DFT results

Ti$_{10}$PtSb$_{5}$ (I422), neutral Ti-on-Sb antisite defect ($\mathrm{Ti_{Sb}}$) (next to 2 Pt and 8 Ti), 32-atom simulation cell by N12 => density of states within about 0.4 eV of the Fermi level 1.099 states/eV per atom
Lu$_{2}$TiO$_{5}$ (001) (Cmcm), film thickness 10.3 Å by r2SCAN => electron affinity 1.17 eV
HfZrRuSi2 (C2/m) by TPSS => computed band gap 0.00 eV
SrBi2O6 (P-31m), Au substituting for Bi, 1 in 6 by evGW@r2SCAN => computed widest gap near the Fermi level 3.667 eV, computed gap between filled and empty levels 3.667 eV; vs experimental value: undoped SrBi2O6 (P-31m): optical gap 2.0 eV (diffuse reflectance)
LiTiIrSi (F-43m), neutral Li vacancy, 64-atom cell, from the pure elements by PET-OMat-S (machine-learned potential) => defect formation energy 0.58 eV
Ta$_{3}$WRu$_{2}$ (101) (P4/mmm), film thickness 9.0 Å by GAM (remark: doubtful: it includes the strain energy of another functional's geometry) => surface energy 3.83 J/m2
SnSeS, two-dimensional (2D) nanosheet by LDA (remark: doubtful: the cell and its end members may not have kept one structure) => energy of mixing from SnS2 and SnSe2 as such sheets 5.627 meV/atom
ScInN$_{2}$ (Pm), Si on the In site ($\mathrm{Si_{In}}$) (site 1 of 3), 1 of 6 replaced by r2SCAN => lattice constant a 5.587 Å, lattice constant b 3.217 Å, lattice constant c 7.866 Å, mean distance from the doped site to its 6 nearest neighbours 2.101 Å, change in volume per atom -2.460 %
CdZn$_{2}$S$_{2}$Te (11-20) (P3m1), film thickness 4.1 Å by HSE06 => computed band gap 3.28 eV
Ba2Zn4InGe3 (P-4m2), neutral N interstitial, 30-atom cell by HSE06 => density of states within about 0.4 eV of the Fermi level 0.262 states/eV per atom
In2Ga4N5As (P3), neutral N vacancy (next to 3 Ga and 1 In), 36-atom cell by r2SCAN+rVV10 (remark: doubtful) => net spin moment of the cell 0.484 μB, largest spin moment on one atom 0.027 μB
rubidium fluorosilicate (110) (Fm-3m), film thickness 8.9 Å by HSE06@PBE => computed band gap 8.63 eV
Sc$_{2}$Ni$_{6}$B (Fm-3m) by PET-OMat-S (machine-learned potential) (remark: doubtful: the cell is unstable against strain in DFT) => shear modulus (Hill average) 41.40 GPa, Young's modulus (Hill average) 114.4 GPa, elastic constant C11 235.0 GPa, elastic constant C12 124.8 GPa, elastic constant C44 34.15 GPa, Poisson's ratio (Hill average) 0.382
W$_{2}$PtPd$_{3}$ (110) (Pmm2), film thickness 4.5 Å by HSE06 => density of states within about 0.2 eV of the Fermi level 0.538 states/eV per atom
Al$_{5}$As$_{2}$Sb$_{3}$ (Cm), neutral vacancy on the Al sublattice ($\mathrm{V_{Al}}$) (site 5 of 5), pure-element reservoirs, 70-atom supercell by MS1 (remark: doubtful: it includes the strain energy of another functional's geometry) => defect formation energy 3.38 eV
C15 NbCr$_{2}$, Ta on the Cr site ($\mathrm{Ta_{Cr}}$), 1 of 16 replaced by r2SCAN => lattice constant a 6.966 Å, mean distance from the doped site to its 6 nearest neighbours 2.561 Å, change in volume per atom 2.306 %
BaNi2Si (Pmmn), (100) surface, 10.0 Å film by TM => work function 2.66 eV
VPd$_{6}$In (P4/mmm) by r2SCAN => lattice constant a 3.933 Å, lattice constant c 7.905 Å
SnGe$_{5}$Si$_{8}$ (Cm), neutral vacancy on the Ge sublattice ($\mathrm{V_{Ge}}$) (next to 3 Si and 1 Sn), 42-atom simulation cell by HSE06 => computed gap between filled and empty levels 0.000 eV
gadolinium pyrogermanate (P1), Ga on the Ge site ($\mathrm{Ga_{Ge}}$) (site 4 of 4), 1 of 8 replaced by HISS => computed widest gap near the Fermi level 3.407 eV, computed gap between filled and empty levels 2.985 eV, net spin moment of the cell 55 μB, largest spin moment on one atom 6.947 μB
Sn$_{2}$Si$_{7}$C (R3m) by r2SCAN => lattice constant a 3.865 Å, lattice constant c 47.79 Å, density 3.594 g/cm³, mean distance to the nearest neighbour 2.273 Å, shortest distance between two atoms 1.900 Å
Ga6Te4SeS (Cm), sheet, 2 layers by r2SCAN+D3(BJ) (remark: doubtful) => ionization energy 5.50 eV
sodium peroxide (010) (Immm), film thickness 19.4 Å by HSE06 => ionization energy 4.75 eV
Sc$_{3}$Ga$_{2}$Al$_{3}$P$_{8}$ (Cmm2), neutral vacancy on the Sc sublattice ($\mathrm{V_{Sc}}$) (site 2 of 2), pure-element reservoirs, 32-atom supercell by revTPSS (remark: doubtful: it includes the strain energy of another functional's geometry) => defect formation energy 4.40 eV